Simulation summary

## Pb2ZnWO6 (lead zinc tungstate) (#107)
r2SCAN, static, by perturbation theory results
powder-averaged static SHG coefficient: 3.25 pm/V
maximum co-polarised NLO coefficient d in the static limit: 7.67 pm/V

## Ca4LaO(BO3)3 (LaCOB) (#8)
r2SCAN, static, by perturbation theory results
powder-averaged static SHG coefficient: 1.43 pm/V
maximum co-polarised NLO coefficient d in the static limit: 2.16 pm/V